DFT results

[hybrid DFT (HSE06)] In7As6Sb [P1, No. 1], neutral vacancy on the arsenic sublattice (V_As) (site 3 of 6), 28-atom cell, from the pure elements (remark: doubtful: it includes the strain energy of another functional's geometry): formation energy = 2.79 eV